Computed values

Compound; Space group; System; Theory; Remark; Result
AlN(0001) surface terminated by NH2 on three quarters of the top Al and by NH3 on the remaining quarter; -; "reaction N-H* + HfCp2Cl2 → N-Hf(C5H5)Cl2* + CpH (with that N pulled off the surface, so that the unit has no bond to the surface; HfCp2Cl2 = dichlorobis(cyclopentadienyl)hafnium), 1.00 nm² cell"; rev-vdW-DF2//r²SCAN+rVV10; "not checked against measurements; a product has no bond to the surface, and might desorb; the polar slab has an unscreened field"; "final-state energy with products adsorbed, relative to reactants at infinite separation 1.37 eV; net reaction energy with reactants and products at infinite separation 1.76 eV; E_des of the gaseous product 0.38 eV"
clean CoSi2(111) with the surface stacking sequence Si/Co/Si; -; "C atom (bonded to H, C and S, and to Si of the surface; one of 2 alike) of intact adsorbed thiophene, coverage 0.91 per nm²"; r²SCAN+rVV10; -; "C-H bond distance 1.09 Å; d_C-C 1.48 Å; C-S bond distance 1.84 Å; C(adsorbate)-Si(surface) bond distance 1.97 Å; height z (z = 0 at the top heavy atom of the adsorbate-free surface) 1.9 Å"
amorphous InGaZnO4 of low density (4.75 g/cm³); -; "O atom (neighbours Ga at 1.80 Å (which has 4 O), Zn at 1.90 Å (4 O), Zn at 2.01 Å (4 O); 1.72 Å from the defect) at an O vacancy (charge +2; the missing O was bonded to 1 In, 1 Ga and 1 Zn; nearest metals Zn at 1.7 Å, In at 2.3 Å, Ga at 2.3 Å, Ga at 3.3 Å and Zn at 3.5 Å)"; LAK with a full core hole on r²SCAN geometries; "such values missed their lab check; a learned potential made the glass"; "oxygen K-edge absorption threshold shift ΔE relative to the same atom in the absence of the defect -0.17 eV; O K-edge absorption centroid shift relative to the same atom without the defect -0.30 eV"
pristine Ru(0001); -; "reaction [C2H5O]* + Hf(MeCp)2Me(OMe) → Me* + [C2H5O]Hf(MeCp)2(OMe) (Hf(MeCp)2Me(OMe) = methoxo(methyl)bis(methylcyclopentadienyl)hafnium) at a full inhibitor layer of ethanol (bound by EtOH → C2H5O* + ½ H2; 5.7 per nm²), 1.57 nm² cell"; r²SCAN+rVV10; "not checked against measurements; an unconfirmed saddle"; "apparent barrier (transition state vs. separated reactants) 1.31 eV; E_a from the adsorbed state 1.90 eV"
wurtzite GaN alloyed with Ca and Hf at 8.33% and 8.33% of the cation sites, respectively; -; (0001) film at +2% biaxial strain, one quasi-random Ga40Ca4Hf4N48 cell; GGA-PBEsol; not checked against measurements; "static dielectric tensor component ε_11 = ε_22 at constant strain (3 ∥ c) 11.60; ε_33^S (static) 13.68"
quartz (SiO2); P3_221, No. 154; interstitial O neighboring an interstitial H atom (O_i–H_i), in its lowest form at each charge; r²SCAN; not checked against measurements; "algebraically smallest eigenvalue of P_ij, the elastic dipole tensor, in the +1 charge state with E_F at the valence-band edge (positive if the crystal expands) 0.8 eV; intermediate principal component of the defect elastic dipole in charge state +1, Fermi energy at the valence-band maximum, positive for a defect that expands the host 2.6 eV; P_max(q = +1, E_F = E_VBM), largest eigenvalue of the elastic dipole tensor (positive = expansion) 5.1 eV"
amorphous Si3N4 with 4.3 NH2 and 4.3 NH per nm²; -; "reaction Mo(MeCp)(CO)2(NO) → Mo(MeCp)(CO)(NO)* + CO (Mo(MeCp)(CO)2(NO) = dicarbonyl(methylcyclopentadienyl)(nitrosyl)molybdenum) at a full inhibitor layer of acetylacetone (enol) (bound by Hacac + NH2* → C5H7O2* + NH3; 3.4 per nm²), 1.16 nm² cell"; rev-vdW-DF2//r²SCAN+rVV10; "not checked against measurements; from a constrained structure, not a true saddle; its edge-sharing tetrahedra may be unusually reactive; one patch of a glass that a learned potential made; the slab has a lower form"; "apparent barrier (transition state vs. separated reactants) 4.31 eV; E_a from the adsorbed state 4.87 eV; ΔE_TS, inhibited minus uninhibited surface, each at its best site 3.78 eV"
isolated I⁰–Os⁰ atom pair; -; lowest electronic state found, relative to the separate atoms; scalar-relativistic PBE0; "not checked against measurements; lacks spin-orbit coupling, which matters here"; "pair potential V(r) at r = 1.2 Å 134.8 eV; pair potential V(r) at r = 1.3 Å 87.77 eV; pair potential V(r) at r = 1.4 Å 56.59 eV; pair potential V(r) at r = 1.5 Å 35.98 eV; pair potential V(r) at r = 1.6 Å 22.40 eV; pair potential V(r) at r = 1.8 Å 7.105 eV"
pristine W(110); -; "reaction MoCl5 → MoCl4* + Cl* at a full inhibitor layer of 1-hexyne (bound by BuCCH → C6H9* + ½ H2; 5.4 per nm²), 1.48 nm² cell"; rev-vdW-DF2//r²SCAN+rVV10; "not checked against measurements; an unconfirmed saddle; the adsorbed precursor is ionized, so this holds only at about one per cell; the top may be a constrained point on the way into the layer"; E_a from the adsorbed state 1.77 eV
regular Al-O bond near the interface of Al2O3 on Ga-terminated GaAs(001); -; 1.2 Å into the amorphous Al2O3 from interface 1, the upper cation-terminated (001) face of GaAs against Al2O3, total charge 0, reaction: Al-O + H2 → Al-H + H-O; HISS + transition-state theory with a kT/h prefactor; "one path at one site in one model; not checked against measurements"; "log10(k_f/s⁻¹) with zero-point energy correction at 125 °C 4.2; log10(k_f/s⁻¹) with zero-point energy correction at 400 °C 8.0"
cyclo[CCHCHCHCHCH] adsorbed on Al-terminated RuAl(100) precovered with 7.4 Al per nm²; -; 1.07 nm² cell; rev-vdW-DF2; -; "closest C(ads)–Al(surf) contact 2.00 Å; d_max(C-C) within the adsorbate 1.41 Å"
low-k organosilicate glass (SiCOH) with a 1:3 CH3:Si ratio (Si30C10O55H30 supercell); -; reaction Si-O + NH3 → Si-NH2 + H-O of one molecule with one Si-O bond, mean over 3 typical bonds; r²SCAN on r²SCAN+rVV10 geometries; "the same calculation in r2SCAN+rVV10 missed its lab check on reaction energies; the glass is a bond-switching model"; E(product) − E(empty glass) − E(free molecule) 1.27 eV